Compound & Space group & observed & Method & Remark & Result \\
\hline
Ag$_2$BaSiS$_4$ & I$\bar{4}$2m & - & r2SCAN & - & formation energy per atom -1.07 eV per atom \\
Li3DyS3 & P-31m & - & r2SCAN & 4f moments left out & total magnetic moment per atom 0.00 μB/atom \\
Zr$_3$BiN & Cmcm & - & r2SCAN & - & ρ 8.69 g/cm^3; energy relative to competing phases 10 meV per atom; energy of cohesion 5.84 eV per atom; DOS(E$_F$) 0.54 per eV per atom \\
CsInSnS$_4$ & P2$_1$/m & - & PBE & - & total magnetic moment per atom 0.00 μB/atom \\
FeWCl5 & C2/m & - & r2SCAN+U+rVV10 & - & largest local moment 3.56 μB; saturation magnetization 0.00 T; energy advantage of parallel spin alignment over the best alternative arrangement -18.5 meV per magnetic atom \\
MnFeIrPt & P4mm & - & PBE & - & largest local moment 3.27 μB; saturation magnetization 0.00 T; absolute DOS spin polarization at E$_F$ 0.0 %; energy advantage of parallel spin alignment over the best alternative arrangement -210 meV per magnetic atom \\
PbCO$_3$ & Cc & PbCO3 (Pnma): band gap 4.4 eV & HSE06 & - & calculated energy gap 5.07 eV \\
SnI$_2$F$_2$ & R3 & - & r2SCAN+rVV10 & - & total magnetic moment per atom 0.00 μB/atom \\
RuBe2 & P63/mmc & - & r2SCAN & - & shear modulus 135 GPa; Young's modulus 334 GPa \\
AlTaN2 & P63/mmc & - & r2SCAN & - & ρ 10.41 g/cm^3; energy of cohesion 6.66 eV per atom \\
Ca$_2$Eu$_2$Bi$_2$O & I4/mmm & - & r2SCAN+rVV10 & - & shear modulus 34 GPa; Young's modulus 82 GPa \\
Y$_2$GeTe & I4$_1$/amd & - & PBE & - & ρ 5.67 g/cm^3; energy relative to competing phases 39 meV per atom; energy of cohesion 4.81 eV per atom; DOS(E$_F$) 0.16 per eV per atom \\
LiMg$_4$GaO$_6$ & P3$_1$12 & - & HSE06 & - & energy relative to competing phases 26 meV per atom \\
K$_2$CrO$_3$ & Cmcm & - & r2SCAN & - & largest local moment 1.36 μB; saturation magnetization 0.00 T; energy advantage of parallel spin alignment over the best alternative arrangement -110.5 meV per magnetic atom \\
HfMnIr2 & P4/mmm & - & r2SCAN & - & V/N 15.6 A^3/atom \\
NaSrAs & F-43m & - & HSE06 & - & calculated minimum vertical gap between the valence and conduction bands 2.13 eV \\